Computed values

formula & system & theory & remark & Zn 2p3/2 XPS shift due to final-state effects, measured from the substrate's own peak [eV] \\
\hline
hydroxylated wz-ZnO(0001) (5.6 μ-OH nm⁻²) & surface Zn atom (bonded to 4 O; 1.3 Å below the adsorbate-free surface's top heavy atom; one of 2 alike) beside intact adsorbed MeOH, 0.92 nm⁻² coverage & r²SCAN ΔSCF on r²SCAN+rVV10 geometries & the slab has an unscreened polarization field; a bond of the surface opens & 0.16 \\